DFT results

* monoclinic hafnium dioxide (P21/c, No. 14), Ir_i, net magnetization 2 μB (q = +5), 1 μB (q = +4): HISS (remark: an unsure charge correction; the host also self-traps holes; such barriers missed their lab check, and real ones can be far lower) hole capture barrier Eb (classical, CCD, initial charge state q = +4) 0.12 eV, Marcus barrier for valence-band hole capture by the +4 charge state 0.12 eV
* β-trisilicon tetranitride (P63/m, No. 176), P_Si-H_i, net magnetization 1 μB (q = +1), 0 μB (q = 0): HSE06 hybrid DFT (remark: it has rearranged away from the named sites; one charge is never the lowest (negative U); from an extrapolated curve; such barriers missed their lab check, and real ones can be far lower) hole capture barrier Eb (classical, CCD, initial charge state q = 0) 0.01 eV
* 4H-carborundum, P_Si-H_i, quasi-cubic (k) Si site, total magnetic moment 0 μB for q = +2 and 1 μB for q = +1, metastable configuration for q = +1: r2SCAN meta-GGA (remark: one charge is never the lowest (negative U); it has rearranged away from the named sites; the pair isn't bound at some charges; one vibration describes it poorly; from an extrapolated curve; such barriers missed their lab check, and real ones can be far lower) height of the crossing point above the initial-state minimum in the configuration coordinate diagram, electron capture at q = +2 0.01 eV, Marcus barrier height for electron trapping at the defect with charge +2 0.00 eV, Marcus barrier for valence-band hole capture by the +1 charge state 0.22 eV
* alpha-quartz SiO2 (P3221), S on O's site next to a vacancy of O, net spin 1 μB at charge +1 and 0 μB at charge 0, in a metastable form at charge 0: DD-r²SCAN (remark: one charge is never the lowest (negative U); such barriers missed their lab check, and real ones can be far lower) height of the crossing point above the initial-state minimum in the configuration coordinate diagram, electron capture at q = +1 0.91 eV, Marcus barrier height for electron trapping at the defect with charge +1 0.84 eV
* diamond cubic elemental silicon, substitutional vanadium dopant, net magnetization 1 μB (q = 0), 2 μB (q = -1): HISS (remark: the spin is unsure; such barriers missed their lab check, and real ones can be far lower) hole capture barrier Eb (classical, CCD, initial charge state q = -1) 0.52 eV, Marcus barrier for valence-band hole capture by the -1 charge state 0.47 eV